Calculated properties

Sb2AsTeS [C2/m] by LDA (remark: doubtful: it includes the strain energy of another functional's geometry) => energy of mixing from Sb2AsS2 and Sb2AsTe2 in the C2/m structure 8.212 meV/atom